Calculated properties

RhO(cod)* → Rh(cod)* + O* on the Rh(100) surface, cod: 1,5-cyclooctadiene
functional: harmonic transition-state theory on r²SCAN+rVV10//rev-vdW-DF2
remark: the same calculation in rev-vdW-DF2 missed its lab check on barriers; the saddle has no imaginary mode on a rigid slab
lg(k_fwd/s⁻¹) at 200 °C: 11.2
lg(k_fwd/s⁻¹) at 300 °C: 11.5
lg(k_fwd/s⁻¹) at 400 °C: 11.8
lg(k_rev/s⁻¹) at 300 °C, site-normalised, unit coverages: 10.3

reaction MoH2Cp2* + H* → MoHCp2* + H2* on Mo(321) precovered with 10.8 H per nm², cell cross-section 1.67 nm^2
functional: harmonic transition-state theory on rev-vdW-DF2
remark: this method missed its lab check on clean surfaces' barriers; an adsorbate's ring lies on the surface, and has nearly left its metal; the barrier may be too high, as the path starts above the reactants' lowest state; may be too fast, as any rise to the separated fragments isn't counted
log₁₀(k1/s⁻¹), forward step, per site with θ = 1 for each adsorbed reactant, T = 200 °C: -9.9
log₁₀(k1/s⁻¹), forward step, per site with θ = 1 for each adsorbed reactant, T = 300 °C: -5.8
log₁₀(k1/s⁻¹), forward step, per site with θ = 1 for each adsorbed reactant, T = 400 °C: -3.0

dissociation of adsorbed MoOBr into MoBr* and O* on Si-terminated Mo5Si3(110)
functional: harmonic transition-state theory on r²SCAN+rVV10//rev-vdW-DF2
remark: the same calculation in rev-vdW-DF2 missed its lab check on barriers; the saddle has no imaginary mode on a rigid slab
lg(k_fwd/s⁻¹) at 200 °C: 8.9
lg(k_fwd/s⁻¹) at 300 °C: 9.6
lg(k_fwd/s⁻¹) at 400 °C: 10.1
lg(k_rev/s⁻¹) at 300 °C, site-normalised, unit coverages: 8.1

Co(CH2CHCH2)(CO)3* ⟶ Co(CH2CHCH)(CO)3* + H* on a 8.1 nm⁻² H-precovered, Si-terminated CoSi2(111) surface, cell cross-section 1.49 nm^2
functional: harmonic transition-state theory on optB88-vdW//rev-vdW-DF2
remark: the same calculation in rev-vdW-DF2 missed its lab check on clean surfaces' barriers; the layer has a lower arrangement that the search missed; the barrier may be far too high, as the path may not begin at the reactant's lowest pose; may be too fast, as any rise to the separated fragments isn't counted
lg(k_fwd/s⁻¹) at 200 °C: 2.8
lg(k_fwd/s⁻¹) at 300 °C: 4.8
lg(k_fwd/s⁻¹) at 400 °C: 6.1

the reaction SiH2N(C(CH3)(NCH3))(CH3)* → SiHN(C(CH3)(NCH3))(CH3)* + H* on Ni/Si-terminated NiSi(010) (axes b < a < c)
functional: harmonic transition-state theory on optB88-vdW//rev-vdW-DF2
remark: the same calculation in rev-vdW-DF2 missed its lab check on barriers; the surface itself rearranges; the saddle is mainly another motion than the bond's breaking
lg(k_fwd/s⁻¹) at 200 °C: 12.1
lg(k_fwd/s⁻¹) at 300 °C: 12.3
lg(k_fwd/s⁻¹) at 400 °C: 12.5
lg(k_rev/s⁻¹) at 300 °C, site-normalised, unit coverages: 9.6

the reaction Hf(CH3O)(MeCp)2(CH2)* → Hf(CH3O)(MeCp)2* + CH2* on Hf/N-terminated HfN(100)
functional: harmonic transition-state theory on RPBE//rev-vdW-DF2
remark: only an estimate, as no saddle converged
lg(k_fwd/s⁻¹) at 200 °C: 0.7
lg(k_fwd/s⁻¹) at 300 °C: 3.1
lg(k_fwd/s⁻¹) at 400 °C: 4.7
lg(k_rev/s⁻¹) at 300 °C, site-normalised, unit coverages: 8.8

the reaction SiBr2Cl* → SiBr2* + Cl* on Mo/Si-terminated tetragonal MoSi2(110)
functional: harmonic transition-state theory on optB88-vdW//rev-vdW-DF2
remark: the same calculation in rev-vdW-DF2 missed its lab check on barriers; the saddle has no imaginary mode on a rigid slab
lg(k_fwd/s⁻¹) at 200 °C: 9.6
lg(k_fwd/s⁻¹) at 300 °C: 10.1
lg(k_fwd/s⁻¹) at 400 °C: 10.5
lg(k_rev/s⁻¹) at 300 °C, site-normalised, unit coverages: 7.1

the reaction CH2CH* → C2H2* + H* on Ir(100)
functional: harmonic transition-state theory on optB88-vdW//rev-vdW-DF2
remark: the same calculation in rev-vdW-DF2 missed its lab check on barriers
lg(k_fwd/s⁻¹) at 200 °C: 10.5
lg(k_fwd/s⁻¹) at 300 °C: 11.0
lg(k_fwd/s⁻¹) at 400 °C: 11.3
lg(k_rev/s⁻¹) at 300 °C, site-normalised, unit coverages: 4.0

reaction Al(C2H5)2(EtCp)* → Al(C2H5)(EtCp)* + C2H5* on Al-terminated NiAl(100)
functional: harmonic transition-state theory on optB88-vdW//rev-vdW-DF2
remark: the same calculation in rev-vdW-DF2 missed its lab check on barriers; an adsorbate's ring lies on the surface, and has nearly left its metal
lg(k_fwd/s⁻¹) at 200 °C: 7.5
lg(k_fwd/s⁻¹) at 300 °C: 8.5
lg(k_fwd/s⁻¹) at 400 °C: 9.2
lg(k_rev/s⁻¹) at 300 °C, site-normalised, unit coverages: 4.3

reaction TiBr4* → TiBr3* + Br* on Al-terminated γ-TiAl(110) precovered with 3.7 CH3CH(CH2)CH3 per nm², cell cross-section 1.37 nm^2
functional: harmonic transition-state theory on r²SCAN+rVV10//rev-vdW-DF2
remark: the same calculation in rev-vdW-DF2 missed its lab check on clean surfaces' barriers; the surface itself rearranges; the energy of spin polarization is rev-vdW-DF2's; the program warned about an electronic state; an adsorbed state may be short-lived; the layer rearranges into a higher form than its reference, and a lower one may exist; may include a further rebuilding of the surface; getting through the layer probably has a higher barrier; no saddle, as the path falls straight to the products; the slab's lower magnetic state isn't used; may be too fast, as any rise to the separated fragments isn't counted
lg(k_fwd/s⁻¹) at 200 °C: 11.3
lg(k_fwd/s⁻¹) at 300 °C: 11.3
lg(k_fwd/s⁻¹) at 400 °C: 11.3

TiCl* + H* → Ti* + HCl* over the Si/Ti-terminated Ti5Si3 (0001) surface
functional: harmonic transition-state theory on optB88-vdW//rev-vdW-DF2
remark: the same calculation in rev-vdW-DF2 missed its lab check on barriers; the program warned about an electronic state; the path's real top is probably higher; probably too high; only an estimate, as no saddle converged
log₁₀(k1/s⁻¹), forward step, per site with θ = 1 for each adsorbed reactant, T = 200 °C: -21.8
log₁₀(k1/s⁻¹), forward step, per site with θ = 1 for each adsorbed reactant, T = 300 °C: -15.3
log₁₀(k1/s⁻¹), forward step, per site with θ = 1 for each adsorbed reactant, T = 400 °C: -10.8
lg(k_rev/s⁻¹) at 300 °C, site-normalised, unit coverages: 12.7

the reaction CH3CH* → CH3C* + H* on Al-terminated D023-ZrAl3(110)
functional: harmonic transition-state theory on r²SCAN+rVV10//rev-vdW-DF2
remark: the same calculation in rev-vdW-DF2 missed its lab check on barriers
lg(k_fwd/s⁻¹) at 200 °C: 1.3
lg(k_fwd/s⁻¹) at 300 °C: 3.4
lg(k_fwd/s⁻¹) at 400 °C: 4.9
lg(k_rev/s⁻¹) at 300 °C, site-normalised, unit coverages: 6.6

elementary step CH3NH2* + * → CH3* + NH2* on Al-terminated Ni2Al3(10-11)
functional: harmonic transition-state theory on r²SCAN+rVV10//rev-vdW-DF2
remark: the same calculation in rev-vdW-DF2 missed its lab check on barriers
lg(k_fwd/s⁻¹) at 200 °C: -1.9
lg(k_fwd/s⁻¹) at 300 °C: 0.9
lg(k_fwd/s⁻¹) at 400 °C: 2.9
lg(k_rev/s⁻¹) at 300 °C, site-normalised, unit coverages: -14.9
log10 of the reaction probability per incident gas molecule at 300 °C: -3.9

the reaction TiCl4* → TiCl3* + Cl* on Al-terminated Al3Ti(110) precovered with 17.9 Ti per nm², 1.4 nm² cell
functional: harmonic transition-state theory on r²SCAN+rVV10//rev-vdW-DF2
remark: the same calculation in rev-vdW-DF2 missed its lab check on clean surfaces' barriers; the surface itself rearranges; the program warned about an electronic state; it may split as it lands; may be too fast, as any rise to the separated fragments isn't counted
lg(k_fwd/s⁻¹) at 200 °C: 12.0
lg(k_fwd/s⁻¹) at 300 °C: 12.1
lg(k_fwd/s⁻¹) at 400 °C: 12.1

the reaction SiH2I2* → SiH2I* + I* on Si-terminated tetragonal WSi2(112) precovered with 4.0 N(CH3)2 per nm², 1.24 nm² cell
functional: harmonic transition-state theory on optB88-vdW//rev-vdW-DF2
remark: the same calculation in rev-vdW-DF2 missed its lab check on clean surfaces' barriers; the barrier may be too high, as the path starts above the reactants' lowest state; the saddle has no imaginary mode on a rigid slab; the layer rearranges into a higher form than its reference, and a lower one may exist
lg(k_fwd/s⁻¹) at 200 °C: 3.3
lg(k_fwd/s⁻¹) at 300 °C: 4.8
lg(k_fwd/s⁻¹) at 400 °C: 5.8
lg(k_rev/s⁻¹) at 300 °C, site-normalised, unit coverages: -2.7
decadic logarithm of the reactive sticking coefficient at 300 °C in the absence of blocking by the layer: -7.8

the reaction SiH3N(CH3)2* → N(CH3)2* + SiH3* on Co/Si-terminated CoSi(100) precovered with 1.9 (Cp) per nm², 1.56 nm² cell
functional: harmonic transition-state theory on rev-vdW-DF2
remark: this method missed its lab check on clean surfaces' barriers; it may split as it lands; may be too fast, as any rise to the separated fragments isn't counted
lg(k_fwd/s⁻¹) at 200 °C: 1.7
lg(k_fwd/s⁻¹) at 300 °C: 3.7
lg(k_fwd/s⁻¹) at 400 °C: 5.1

RuF5* → RuF4* + F* on the Al-terminated RuAl(100) surface with 5.6 CH3/nm² preadsorbed, cell cross-section 1.07 nm^2
functional: harmonic transition-state theory on r²SCAN+rVV10//rev-vdW-DF2
remark: the same calculation in rev-vdW-DF2 missed its lab check on clean surfaces' barriers; the layer rearranges into a higher form than its reference, and a lower one may exist
lg(k_fwd/s⁻¹) at 200 °C: 6.1
lg(k_fwd/s⁻¹) at 300 °C: 7.4
lg(k_fwd/s⁻¹) at 400 °C: 8.3
lg(k_rev/s⁻¹) at 300 °C, site-normalised, unit coverages: -7.4

the reaction SiClF3* → SiF3* + Cl* on Si-terminated ZrSi2(021) (axes c < a < b)
functional: harmonic transition-state theory on r²SCAN+rVV10//rev-vdW-DF2
remark: the same calculation in rev-vdW-DF2 missed its lab check on barriers; DFT didn't follow the whole path
lg(k_fwd/s⁻¹) at 200 °C: 5.0
lg(k_fwd/s⁻¹) at 300 °C: 6.1
lg(k_fwd/s⁻¹) at 400 °C: 6.9
lg(k_rev/s⁻¹) at 300 °C, site-normalised, unit coverages: -7.3
log10 of the reaction probability per incident gas molecule at 300 °C: -7.4

CH3CH2OH(ads) → CH3CH2O(ads) + H(ads) on Ru(0001) with 1.3 nm⁻² of preadsorbed hexafluoroacetylacetonate, 1.59 nm² cell, hfac: hexafluoroacetylacetonate
functional: harmonic transition-state theory on rev-vdW-DF2
remark: this method missed its lab check on clean surfaces' barriers; the barrier may be too high, as the path starts above the reactants' lowest state
lg(k_fwd/s⁻¹) at 200 °C: 3.0
lg(k_fwd/s⁻¹) at 300 °C: 4.8
lg(k_fwd/s⁻¹) at 400 °C: 6.1
lg(k_rev/s⁻¹) at 300 °C, site-normalised, unit coverages: -0.3

the reaction COH* → OH* + C* on Al/Cu-terminated θ-CuAl2(101)
functional: harmonic transition-state theory on rev-vdW-DF2
remark: this method missed its lab check on barriers
lg(k_fwd/s⁻¹) at 200 °C: 11.7
lg(k_fwd/s⁻¹) at 300 °C: 12.0
lg(k_fwd/s⁻¹) at 400 °C: 12.2

SiH3CH3(ads) → CH3(ads) + SiH3(ads) on W(110)
functional: harmonic transition-state theory on optB88-vdW//rev-vdW-DF2
remark: the same calculation in rev-vdW-DF2 missed its lab check on barriers; it probably has a faster way to split
lg(k_fwd/s⁻¹) at 200 °C: 1.6
lg(k_fwd/s⁻¹) at 300 °C: 3.6
lg(k_fwd/s⁻¹) at 400 °C: 4.9
lg(k_rev/s⁻¹) at 300 °C, site-normalised, unit coverages: 4.5
log10 of the reaction probability per incident gas molecule at 300 °C: 0.0

reaction Hf(Cp)* → Hf* + (Cp)* on Si-terminated HfSi(210) (axes b < c < a)
functional: harmonic transition-state theory on r²SCAN+rVV10//rev-vdW-DF2
remark: the same calculation in rev-vdW-DF2 missed its lab check on barriers; a much lower path may exist
lg(k_fwd/s⁻¹) at 200 °C: -11.7
lg(k_fwd/s⁻¹) at 300 °C: -7.4
lg(k_fwd/s⁻¹) at 400 °C: -4.3
lg(k_rev/s⁻¹) at 300 °C, site-normalised, unit coverages: 8.9

reaction Al(C2H5)3* → Al(C2H5)2* + C2H5* on Al/Sc-terminated Al3Sc(111) precovered with 2.5 (MeCp) per nm², cell cross-section 2.03 nm^2
functional: harmonic transition-state theory on RPBE//rev-vdW-DF2
remark: the surface itself rearranges; the layer rearranges into a higher form than its reference, and a lower one may exist; may include a further rebuilding of the surface; may be too fast, as any rise to the separated fragments isn't counted; the reactant is unbound in this method, so this means little
lg(k_fwd/s⁻¹) at 200 °C: -12.3
lg(k_fwd/s⁻¹) at 300 °C: -8.3
lg(k_fwd/s⁻¹) at 400 °C: -5.5